Calculated properties

RuCuHg$_2$ (space group P4/mmm) | BLYP | net magnetization 0.24 μ_B/atom
CrN (space group I4/mmm), at 10 GPa | PBE | net magnetization 0.00 μ_B/atom